r2SCAN+rVV10//rev-vdW-DF2 gives the elementary step BHOC(CF3)(CHC(CF3)(O))* → BOC(CF3)(CHC(CF3)(O))* + H* over the Ru(0001) slab (remark: not checked against measurements) a reaction energy at infinite separation of the adsorbed species of -0.06 eV.
rev-vdW-DF2 predicts that the reaction Rh(EtCp)* + O* → Rh* + cyclo[C(CH2CH3)(O)CHCHCHCH]* on Rh(111) (remark: this method puts whole depositions too far uphill) has a reaction energy at infinite separation of the adsorbed species of 1.19 eV.
rev-vdW-DF2//r2SCAN+rVV10 gives the reaction C2H5* → H* + C2H4(g) (β-hydride elimination; the group's β H atom goes to a surface P atom that is bonded to its site) at the two atoms of one dimer (Ga-C2H5 and bare P) on mixed-dimer (2×4) reconstruction of otherwise bare GaP(001) (cell cross-section 2.36 nm² parallel to the surface) (remark: not checked against measurements) an energy change of reaction, final state = separated products of 0.94 eV, a reaction energy, final state = products on the surface before desorption of 0.82 eV and a desorption energy of the gaseous product of 0.12 eV.
rev-vdW-DF2 gives the reaction CH3C(CH2)N* → CH3C(CH)N* + H* on Mo(111) (remark: not checked against measurements) a reaction energy at infinite separation of the adsorbed species of -0.63 eV.
rev-vdW-DF2 predicts that the surface reaction COH* → CO* + H* on the Ni-terminated δ-Ni2Si(100) surface (axes b < a < c) (remark: not checked against measurements) has a reaction energy at infinite separation of the adsorbed species of -1.57 eV.
rev-vdW-DF2//r2SCAN+rVV10 predicts that the reaction H* + H* → H2(g) (recombinative desorption) at two neighbouring top atoms (C-H and C-H) on 4H-SiC(000-1) covered with H (cell cross-section 0.98 nm² parallel to the surface) (remark: not checked against measurements) has an energy change of reaction, final state = separated products of 4.18 eV.
RPBE//rev-vdW-DF2 predicts that the reaction Ir(EtCp)(CO)2* + H* → Ir(CO)2* + EtCpH* on Ir(111) (EtCpH: 1-ethylcyclopentadiene) (remark: this method puts whole depositions too far uphill) has a reaction energy at infinite separation of the adsorbed species of -0.16 eV.
HSE06-D3(BJ)//r2SCAN+rVV10 predicts that the etch step (*Si)2(*SiCl)SiCl → the surface without it + SiCl2(g) (SiCl2 leaving, with its neighbour's Cl; once the site has reacted with 1 Cl2) on clean Si(100) p(2×2) with asymmetric dimers (simulation cell with a 1.18 nm² cross-section parallel to the surface) (remark: not checked against measurements; for the first to leave a perfect terrace; it's only for a move to another site) has a ΔEr for forming the adsorbed products, before they desorb of 2.94 eV.
rev-vdW-DF2//r2SCAN+rVV10 predicts that the reaction [C4H10O3P]* + Ru(tmm)(CO)3 → [C4H10O3P]Ru(tmm)(CO)2* + CO (Ru(tmm)(CO)3 = tricarbonyl(trimethylenemethane)ruthenium) at a full inhibitor layer of butylphosphonic acid (bound by BuPO3H2 + OH* → PC4H10O3* + H2O; 3.3 per nm²), less one molecule per cell, on amorphous HfO2 with 6.7 OH/nm² (cell footprint 1.19 nm²) (remark: not checked against measurements; one patch of a glass that a learned potential made; the separated products may be too high) has an overall reaction energy, separated reactants to separated products of 0.89 eV.
RPBE//rev-vdW-DF2 predicts that the reaction Ni(tmeda)Cl* → NiCl* + tmeda* on Si-terminated NiSi2(111) (tmeda: tetramethylethylenediamine) (remark: this method puts whole depositions too far uphill) has a reaction energy at infinite separation of the adsorbed species of -0.04 eV.
optB88-vdW//rev-vdW-DF2 predicts that dissociation of adsorbed PtCl2(CO) into adsorbed PtCl(CO) and an adsorbed Cl atom on Si-terminated PtSi(011) (axes b < a < c) (remark: this method puts whole depositions too far uphill) has a reaction energy at infinite separation of the adsorbed species of -1.13 eV.
rev-vdW-DF2 gives the surface step RuCl2(CO)3* + AlH2* → RuCl(CO)3* + AlH2Cl* on the aluminum-terminated (100) face of RuAl (remark: this method puts whole depositions too far uphill) a reaction energy at infinite separation of the adsorbed species of -0.97 eV.
HSE06-D3(BJ)//r2SCAN+rVV10 gives the reaction RuCpEt(CO)2 → Ru(C5H5)Et(CO)* + CO (RuCpEt(CO)2 = dicarbonyl(cyclopentadienyl)(ethyl)ruthenium) at a full inhibitor layer of acetic acid (bound by AcOH + NH2* → C2H3O2* + NH3; 4.3 per nm²), less one molecule per cell, on amorphous Si3N4 with 4.3 NH2 and 4.3 NH per nm² (1.16 nm² cell) (remark: not checked against measurements; its edge-sharing tetrahedra may be unusually reactive; one patch of a glass that a learned potential made; the slab has a lower form) an energy change of reaction from isolated reactants to adsorbed products of 0.95 eV.
rev-vdW-DF2 gives the reaction Cu(hfac)* → Cu(CF3C(O)CC(CF3)O)* + H* on Cu(111) (hfac: hexafluoroacetylacetonate) (remark: this method puts whole depositions too far uphill) a reaction energy at infinite separation of the adsorbed species of 0.83 eV.
rev-vdW-DF2 predicts that the reaction CH3NH* → CH3* + NH* on Si-terminated C54-TiSi2(111) (remark: not checked against measurements) has a reaction energy at infinite separation of the adsorbed species of -0.29 eV.
rev-vdW-DF2 predicts that the reaction TaNF3* → TaNF2* + F* on N-terminated ε-TaN(10-11) (remark: this method puts whole depositions too far uphill) has a reaction energy at infinite separation of the adsorbed species of -0.57 eV.